Simulation summary

KTaCl2F4 in P42/mcm
functional: r2SCAN
electrons per atom (filled shells, K 3p): 6.0
band centre from the valence band top (filled shells, K 3p): -10.43 eV
electrons per atom (filled shells, Ta 5d): 2.2
band centre from the valence band top (filled shells, Ta 5d): -3.58 eV
electrons per atom (filled shells, Cl 3p): 5.4
band centre from the valence band top (filled shells, Cl 3p): -0.73 eV

Mg14ZrCu in Amm2
functional: r2SCAN
electrons per atom (filled shells, Zr 4d): 3.9
band centre from the Fermi level (filled shells, Zr 4d): -1.14 eV
electrons per atom (filled shells, Cu 3d): 9.8
band centre from the Fermi level (filled shells, Cu 3d): -2.83 eV

La6Co13Pb in I4/mcm
functional: r2SCAN
electrons per atom (filled shells, La 5d): 2.4
band centre from the Fermi level (filled shells, La 5d): -1.68 eV
electrons per atom (filled shells, La 4f): 0.2
band centre from the Fermi level (filled shells, La 4f): -1.26 eV
electrons per atom (filled shells, Co 3d): 7.7
band centre from the Fermi level (filled shells, Co 3d): -2.66 eV

Tl2HfBr4F2 in C2/m
functional: r²SCAN+rVV10
electrons per atom (filled shells, Tl 6s): 2.0
band centre from the valence band top (filled shells, Tl 6s): -3.03 eV
electrons per atom (filled shells, Tl 6p): 0.5
band centre from the valence band top (filled shells, Tl 6p): -2.24 eV
electrons per atom (filled shells, Hf 5d): 1.9
band centre from the valence band top (filled shells, Hf 5d): -3.16 eV

LaCuSi3 in I4mm
functional: r2SCAN
electrons per atom (filled shells, La 5d): 2.3
band centre from the Fermi level (filled shells, La 5d): -3.78 eV
electrons per atom (filled shells, La 4f): 0.3
band centre from the Fermi level (filled shells, La 4f): -1.99 eV
electrons per atom (filled shells, Cu 3d): 9.6
band centre from the Fermi level (filled shells, Cu 3d): -4.37 eV

Ni3Pt12Zn in P4/mmm
functional: r2SCAN
electrons per atom (filled shells, Ni 3d): 8.7
band centre from the Fermi level (filled shells, Ni 3d): -1.99 eV
electrons per atom (filled shells, Pt 5d): 9.0
band centre from the Fermi level (filled shells, Pt 5d): -3.58 eV
electrons per atom (filled shells, Zn 3d): 10
band centre from the Fermi level (filled shells, Zn 3d): -7.25 eV

WPd6Cu in P4/mmm
functional: r2SCAN
electrons per atom (filled shells, W 5d): 4.6
band centre from the Fermi level (filled shells, W 5d): -3.44 eV
electrons per atom (filled shells, Pd 4d): 9.3
band centre from the Fermi level (filled shells, Pd 4d): -3.10 eV
electrons per atom (filled shells, Cu 3d): 9.8
band centre from the Fermi level (filled shells, Cu 3d): -1.88 eV

BaRh2 in Fd-3m
functional: r2SCAN
electrons per atom (filled shells, Ba 5p): 5.9
band centre from the Fermi level (filled shells, Ba 5p): -12.80 eV
electrons per atom (filled shells, Rh 4d): 8.5
band centre from the Fermi level (filled shells, Rh 4d): -1.76 eV